Calculated properties

crystal, system, theory, remark, Ga-As Wiberg bond order (bond to the leaving group), intrinsic atomic orbital charge on the central Ga [e], intrinsic atomic orbital charge on the leaving As [e]
TS3 of Ga-As bond oxidation by aqueous H₂O₂ in the Ga(OH)₂(H₂O)-AsH₂ model cluster of GaAs, "1 further explicit water, etchant at 1 mol/L, multistep oxidation; at this point: As-O forms, Ga-As breaks, O-O breaks and H transfer", ωB97M-V/SMD//B3LYP-D4, "probably too high, as this functional overestimates saddles with a long O-O bond", 0.22, 1.30, 0.44